Simulation summary

cubic BaFeO3 (Pm-3m), -1.2% uniaxial strain along [001] / PBEsol+DMFT / largest lasting moment of a d shell in the paramagnet: 3.804 μB / largest instantaneous moment of a d shell: 3.961 μB
Hf₃RhCo₄Ir₄ (P2/m, #10), at the lattice parameters of Ti₃RhCo₄Ir₄ / PBEsol+DMFT / largest lasting moment of a d shell in the paramagnet: 0.370 μB / largest instantaneous moment of a d shell: 1.489 μB / mass enhancement of the quasiparticles: 1.410
TiMo3S2Se4Te2 (P3m1) / PBEsol+DMFT / largest lasting moment of a d shell in the paramagnet: 0.397 μB / largest instantaneous moment of a d shell: 1.757 μB / mass enhancement of the quasiparticles: 1.208
RuCu2O5 (I4mm) / PBEsol+DMFT / largest lasting moment of a d shell in the paramagnet: 0.837 μB / largest instantaneous moment of a d shell: 1.507 μB
TiMnSb (P4/nmm, #129), strained +3.38% in shear between [001] and [100] / PBEsol+DMFT / largest lasting moment of a d shell in the paramagnet: 0.319 μB / largest instantaneous moment of a d shell: 1.969 μB / mass enhancement of the quasiparticles: 1.377
NbMoB₂ (Amm2, #38) / PBEsol+DMFT / largest lasting moment of a d shell in the paramagnet: 0.088 μB / largest instantaneous moment of a d shell: 1.716 μB / mass enhancement of the quasiparticles: 1.077
MnNiSeS (Pmm2, #25) / PBEsol+DMFT / largest lasting moment of a d shell in the paramagnet: 1.407 μB / largest instantaneous moment of a d shell: 2.487 μB / mass enhancement of the quasiparticles: 2.159
Mn3CoGa4 (P4/mmm), -1% biaxial strain in the (110) plane / PBEsol+DMFT / largest lasting moment of a d shell in the paramagnet: 2.589 μB / largest instantaneous moment of a d shell: 2.995 μB
hexagonal trinickel nitride / PBEsol+DMFT / largest lasting moment of a d shell in the paramagnet: 0.095 μB / largest instantaneous moment of a d shell: 1.072 μB / mass enhancement of the quasiparticles: 1.536
Cr₂N (chromium heminitride) (P4₂/mnm, #136) / PBEsol+DMFT / largest lasting moment of a d shell in the paramagnet: 0.621 μB / largest instantaneous moment of a d shell: 2.096 μB / mass enhancement of the quasiparticles: 1.700
Ba₃Nb₂TiO₉ (P-3m1, #164) / PBEsol+DMFT / largest lasting moment of a d shell in the paramagnet: 0.194 μB / largest instantaneous moment of a d shell: 1.457 μB / mass enhancement of the quasiparticles: 1.251
hexagonal molybdenum monophosphide / PBEsol+DMFT / largest lasting moment of a d shell in the paramagnet: 0.000 μB / largest instantaneous moment of a d shell: 1.715 μB / mass enhancement of the quasiparticles: 1.091